DFT results

Mo(110) (clean), band of the bend of SiH bonded to three Mo (the lower in wavenumber of 2 such; one mode per cell) at the reacting site after the step SiH4 → SiH3* + H*, cell covering 1.1 square nanometres / rev-vdW-DF2 (remark: such values missed their lab check in r2SCAN+rVV10; the product may have lower forms) / harmonic frequency ω 480 cm-1